Q: What does GGA-PBEsol give for Fe2Pt7 (P-31m) (+1% axial strain in the [0001] direction)?
A: The N(E) within ~0.2 eV of EF is 0.941 states/eV per atom, the spin polarisation in the vicinity of the Fermi level is -23.43 %, the largest single-site spin moment (m_max) is 3.095 μB, the magnetocrystalline anisotropy per atom (positive favours an easy axis over an easy plane) is -0.484 meV/atom, the uniaxial magnetocrystalline anisotropy constant Ku (positive for easy axis) is -5.352 MJ/m³ and the orbital magnetic moment of the most magnetic element is 0.078 μB.

Q: What does r²SCAN give for MoN3Ti2 (Immm)?
A: The heat of formation is -1.42 eV per atom.